DFT results

Within PBEsol, HfZrN2O (#107) is found to have an elastic stiffness c33 of 276.9 GPa, an elastic stiffness c44 of 18.73 GPa, a Poisson's ratio (Voigt–Reuss–Hill average) of 0.383, a polycrystalline longitudinal elastic wave velocity vl of 5.990 km s⁻¹, a transverse elastic wave velocity in the polycrystal of 2.608 km s⁻¹ and a θD from elastic constants of 338.6 K.
Ti3RhZn2 (#99) was studied in r²SCAN, where its elastic stiffness c33 equals 165.0 GPa, its elastic stiffness c44 equals 110.1 GPa and its Poisson's ratio (Voigt–Reuss–Hill average) equals 0.314.
CoPtW2P4 (P-3m1) was studied in PBEsol, where its elastic stiffness c33 equals 417.9 GPa, its elastic stiffness c44 equals 144.2 GPa, its Poisson's ratio (Voigt–Reuss–Hill average) equals 0.300, its polycrystalline longitudinal elastic wave velocity vl equals 5.817 km s⁻¹, its transverse elastic wave velocity in the polycrystal equals 3.111 km s⁻¹ and its θD from elastic constants equals 431.0 K.
Within HSE06, La2Rh2AlSi (#99) is found to have an elastic stiffness c33 of 65.88 GPa, an elastic stiffness c44 of 30.99 GPa, a Poisson's ratio (Voigt–Reuss–Hill average) of 0.232, a polycrystalline longitudinal elastic wave velocity vl of 4.282 km s⁻¹, a transverse elastic wave velocity in the polycrystal of 2.531 km s⁻¹ and a θD from elastic constants of 297.8 K.
In2Ga3N5 (#160) was studied in PBEsol, where its elastic stiffness c33 equals 335.9 GPa, its elastic stiffness c44 equals 59.49 GPa, its Poisson's ratio (Voigt–Reuss–Hill average) equals 0.300, its empirical-model Hv equals 11.11 GPa, its polycrystalline longitudinal elastic wave velocity vl equals 6.294 km s⁻¹ and its transverse elastic wave velocity in the polycrystal equals 3.362 km s⁻¹.
IrCu7 (#123) was studied in PBEsol, where its elastic stiffness c33 equals 225.3 GPa, its elastic stiffness c44 equals 99.63 GPa, its Poisson's ratio (Voigt–Reuss–Hill average) equals 0.357, its polycrystalline longitudinal elastic wave velocity vl equals 4.892 km s⁻¹, its transverse elastic wave velocity in the polycrystal equals 2.306 km s⁻¹ and its θD from elastic constants equals 340.0 K.
WNi3In2 (#123) was studied in LDA, where its elastic stiffness c33 equals 224.1 GPa, its elastic stiffness c44 equals 96.63 GPa, its Poisson's ratio (Voigt–Reuss–Hill average) equals 0.353, its polycrystalline longitudinal elastic wave velocity vl equals 4.794 km s⁻¹, its transverse elastic wave velocity in the polycrystal equals 2.288 km s⁻¹ and its θD from elastic constants equals 319.4 K.
KGeO6I (#149) was studied in PBEsol, where its elastic stiffness c33 equals 51.28 GPa, its elastic stiffness c44 equals 15.45 GPa, its Poisson's ratio (Voigt–Reuss–Hill average) equals 0.279, its polycrystalline longitudinal elastic wave velocity vl equals 4.883 km s⁻¹, its transverse elastic wave velocity in the polycrystal equals 2.703 km s⁻¹ and its θD from elastic constants equals 365.2 K.
Sr2Cu3Ge (R-3m) was studied in HSE06, where its elastic stiffness c33 equals 62.49 GPa, its elastic stiffness c44 equals 14.68 GPa, its Poisson's ratio (Voigt–Reuss–Hill average) equals 0.326, its polycrystalline longitudinal elastic wave velocity vl equals 3.547 km s⁻¹, its transverse elastic wave velocity in the polycrystal equals 1.802 km s⁻¹ and its θD from elastic constants equals 219.2 K.
Within PBEsol, SrIrRhS6 (#149) is found to have an elastic stiffness c33 of 60.35 GPa, an elastic stiffness c44 of 18.57 GPa, a Poisson's ratio (Voigt–Reuss–Hill average) of 0.392, a polycrystalline longitudinal elastic wave velocity vl of 4.280 km s⁻¹, a transverse elastic wave velocity in the polycrystal of 1.805 km s⁻¹ and a θD from elastic constants of 224.8 K.
Within r²SCAN, NbSi2C3 (#119) is found to have an elastic stiffness c33 of 321.9 GPa, an elastic stiffness c44 of 91.46 GPa, a Poisson's ratio (Voigt–Reuss–Hill average) of 0.314, a polycrystalline longitudinal elastic wave velocity vl of 8.605 km s⁻¹, a transverse elastic wave velocity in the polycrystal of 4.483 km s⁻¹ and a θD from elastic constants of 658.5 K.
MgZn5Se4Te2 (#157) was studied in PBEsol, where its elastic stiffness c33 equals 104.2 GPa, its elastic stiffness c44 equals 19.28 GPa, its Poisson's ratio (Voigt–Reuss–Hill average) equals 0.318, its polycrystalline longitudinal elastic wave velocity vl equals 4.116 km s⁻¹, its transverse elastic wave velocity in the polycrystal equals 2.128 km s⁻¹ and its θD from elastic constants equals 243.2 K.
Within PBEsol, Nb2Zn (I4/mcm) is found to have an elastic stiffness c33 of 266.7 GPa, an elastic stiffness c44 of 119.8 GPa, a free-carrier plasma energy averaged over all directions of 3.928 eV, a Drude plasma frequency for light polarized in the basal plane of 3.504 eV, a c-axis unscreened plasma energy of 4.661 eV and a ρ0λ averaged over transport directions of 11.70 10⁻¹⁶ Ω m².
Within PBEsol, SrTiPt2In (#119) is found to have an elastic stiffness c33 of 182.7 GPa, an elastic stiffness c44 of 20.26 GPa, a Poisson's ratio (Voigt–Reuss–Hill average) of 0.405, a polycrystalline longitudinal elastic wave velocity vl of 3.680 km s⁻¹, a transverse elastic wave velocity in the polycrystal of 1.469 km s⁻¹ and a θD from elastic constants of 179.1 K.
Within PBEsol, Bi3O4Br (#123) is found to have an elastic stiffness c33 of 74.78 GPa, an elastic stiffness c44 of 24.17 GPa, a median optical transition energy of 5.589 eV, a Poisson's ratio (Voigt–Reuss–Hill average) of 0.279, a polycrystalline longitudinal elastic wave velocity vl of 3.560 km s⁻¹ and a transverse elastic wave velocity in the polycrystal of 1.970 km s⁻¹.
Hf3Ni2Cu (#123) was studied in HSE06, where its elastic stiffness c33 equals 208.8 GPa, its elastic stiffness c44 equals 37.21 GPa, its Poisson's ratio (Voigt–Reuss–Hill average) equals 0.364, its polycrystalline longitudinal elastic wave velocity vl equals 4.103 km s⁻¹, its transverse elastic wave velocity in the polycrystal equals 1.896 km s⁻¹ and its θD from elastic constants equals 250.9 K.